First-principles data

formula; system; functional; remark; log10 of the fractional coverage of physisorbed or chemisorbed intact molecules in equilibrium with the gas at 250 °C, not counting reactions
amorphous Al2O3 with 7.2×10¹⁴ OH/cm²; "bis(ethylbenzene)molybdenum adsorbed on a full inhibitor layer of acetylacetone (enol) (bound by Hacac + OH* → C5H7O2* + H2O; 3.6 per nm²), less one molecule per cell,, 1.11 nm² cell, gas at 10 Pa"; transition-state theory on HSE06-D3(BJ)//r2SCAN+rVV10; "not checked against measurements; crowded by its periodic images; one patch of a glass that a learned potential made; the slab has a lower form; with estimated vibrations"; -7.7